rev-vdW-DF2//r2SCAN+rVV10 run on Si(111) capped by a monolayer of H, one on each topmost Si, etch step H2O2(g) → H2O (near the surface, with no covalent bond to it) + O (on its neighbour Si and the site's own Si), with the surface's Si-Si (the named bond) parted (the first reaction of H2O2 near the Si-Si back bond of (*Si)2SiF2; once the site has reacted with 1 HF), surface unit cell of 1.15 nm² (remark: not checked against measurements) finished: adsorption energy before reaction (negative if bound) = -0.27 eV, reaction energy (from the separated reactants to the product) = -4.96 eV